{"formula": "self-trapped holes (a peroxide at charge +2) in amorphous Ga-Zn oxide (Ga:Zn = 5:1)", "case": "within a few Å of an O site at the valence band maximum, originally coordinated to three Ga atoms at 1.82, 1.86 and 1.92 Å, Fermi level at the CBM, referenced to the defect-free film", "xc": "HSE06 (relaxed in HSE06)", "remark": "a learned potential made the glass; not checked against measurements, and a related check on crystals missed; one site in one model", "formation energy (charge +2) [eV]": 5.29}
{"formula": "hafnium zirconate", "sg": "Pc", "case": "strontium–tantalum defect pair (Sr_Hf–Ta_Hf), polar orthorhombic phase, Hf and Zr in alternate (001) planes, charge -2, spin 1/2, about C1 symmetry, nucleus: Zr with 7 O at 2.07 to 2.23 Å, 3.44 Å from the atom with the most spin", "xc": "DD-PBE0 on HSE06 geometries", "net spin on the atom (in its Voronoi cell) [electrons]": 0.012}
{"formula": "diamond cubic Si", "sg": "Fd-3m", "case": "Ir on Si's site, net spin 0 μB at charge +1 and 1 μB at charge 0", "xc": "DD-r2SCAN", "transition level above valence band (+1/0) [eV]": 0.58, "transition level below conduction band (+1/0) [eV]": 0.57, "expt.": "Si (Fd-3m): defect level below the conduction band = 0.62 eV (for Ir, donor, substitutional, DLTS)"}
{"formula": "amorphous Ga-Zn oxide (Ga:Zn = 2:1)", "case": "O atom (neighbours Ga at 1.87 Å (which has 4 O), Ga at 1.89 Å (4 O), Ga at 1.92 Å (5 O)), defect-free, quenched sample 6, 1 eV broadening, energy scale calibrated to ZnO's measured peak", "xc": "r2SCAN with a full core hole", "remark": "such values missed their lab check; a learned potential made the glass", "onset of the O K-edge absorption (where the cross-section reaches 0.25 Mb) [eV]": 532.93, "centroid of the O K-edge absorption (over 528 to 548 eV) [eV]": 538.71, "peak energy of the O K-edge absorption (1st of 2 peaks) [eV]": 534.6, "peak energy of the O K-edge absorption (2nd of 2 peaks) [eV]": 538.9}
{"formula": "an extra Ir atom in organosilicate glass (SiCOH) with CH2 as a quarter of its bridges", "case": "charge +1, Fermi level at mid-gap, mean over cells' lowest sites", "xc": "r²SCAN", "remark": "not checked against measurements; the glass is a bond-switching model", "solution energy (against bulk Ir) [eV]": 4.32, "solution energy (against a free Ir atom) [eV]": -2.78}
{"formula": "monoclinic zirconium(IV) oxide", "sg": "P2₁/c", "case": "hafnium–magnesium defect pair (Hf_Zr–Mg_Zr), charge -1, spin 1/2, about C1 symmetry, nucleus: Mg with 6 O at 2.02 to 2.24 Å, part of the defect, 2.18 Å from the atom with the most spin", "xc": "HSE", "remark": "this charge is never the stable one; the isotropic part lacks core polarization", "isotropic ²⁵Mg hyperfine coupling a [MHz]": 1.98, "axial ²⁵Mg hyperfine coupling b (A∥ = a + 2b) [MHz]": -0.25}
{"formula": "low-cristobalite SiO₂(101) carrying 4.9 single (Q³) SiOH groups per 100 Å²", "case": "reaction O-TaCl3(OH)* + H2O → O-TaCl2(OH)2* + HCl (co-reactant's ligand exchange; following O-H* + TaCl5 → O-TaCl4* + HCl and then O-TaCl4* + H2O → O-TaCl3(OH)* + HCl; the grafted Ta is bonded to one O and one OH of the surface), 1.63 nm² supercell", "xc": "r2SCAN+rVV10", "remark": "not checked against measurements; includes a rearrangement of the surface", "adsorption energy before reaction (negative if bound) [eV]": -1.08}
{"formula": "carborundum", "sg": "F4̄3m", "case": "N substituting for Si at the Si core of a 90° Shockley partial, Burgers vector 1/6⟨112⟩, line along ⟨110⟩, glide plane (111), core structure: glide set, with the double-period reconstruction, one defect per 12.3 Å of line", "xc": "r²SCAN", "distance from N to its nearest atom (at the core, charge +1) [Å]": 1.50, "Löwdin charge of N (at the core, charge +1) [e]": -0.44, "distance of its best site from the core's centre (charge +1) [Å]": 1.3, "excess Voronoi volume of its best site in the clean core (charge +1) [%]": 10.9}